DFT results

Calculations on molybdenum pentafluoride (space group C2/c) with r²SCAN+U+rVV10 yield a hole eff. mass (5° from [101]) of 6.6 m₀ and a hole eff. mass (15° from [10−1]) of 11 m₀. With r²SCAN+U, we obtain for Co9 Li3 O16 (space group P1) a net magnetic moment μ of 0.14 Bohr magnetons per atom.